Task: estimate the r²SCAN result for Ba₂Sn₂Ge (barium tin germanide) [C2/m].
Answer: unscreened plasma energy of free electrons 2.16 eV, least unscreened plasma energy over polarisations 0.99 eV, lowest plasmon 10.58 eV, sunlight absorbed by an opaque piece 51 %, daylight through a 10 nm film 27 % and width of hyperbolic range 0.00 eV